Computed values

compound & symmetry & case & theory & remark & quadrupole coupling eQVzz/h of ⁶⁹Ga [MHz] & field-gradient asymmetry η & net spin on the atom (in its Voronoi cell) [electrons] & net s spin on the atom (in its PAW sphere) [electrons] & net p spin on the atom (in its PAW sphere) [electrons] & net d spin on the atom (in its PAW sphere) [electrons] \\
\hline
wurtzite GaN & P63mc & P on N's site next to P on N's site, charge +1, spin 1/2, about Cs symmetry, nucleus: Ga with 3 N at 1.92 Å and 1 P at 2.29 Å, 2.29 Å from the atom with the most spin, mean of 2 alike & HSE06 & this charge is never the stable one & 26.3 & 0.10 & 0.055 & 0.003 & 0.031 & 0.011 \\